Calculated properties

r2SCAN+rVV10 with HSE06 band edges predicts that a Ga-on-Zn antisite in La3ZnGaSe7 in P6_3 (in the growth that favours it most) has a defect formation energy of the +1 charge state for EF at the valence band edge of -0.63 eV, a defect formation energy of the 0 charge state for EF at the valence band edge of 0.42 eV and a defect formation energy of the -1 charge state for EF at the valence band edge of 1.73 eV.
r2SCAN+rVV10 with HSE06 band edges gives an As-on-S substitution in InGeS3 in P-31m (in the growth that favours it most) a defect formation energy of the +3 charge state for EF at the valence band edge of -0.56 eV, a defect formation energy of the +2 charge state for EF at the valence band edge of -0.21 eV, a defect formation energy of the +1 charge state for EF at the valence band edge of 0.38 eV, a defect formation energy of the 0 charge state for EF at the valence band edge of 1.36 eV and a defect formation energy of the -1 charge state for EF at the valence band edge of 2.41 eV.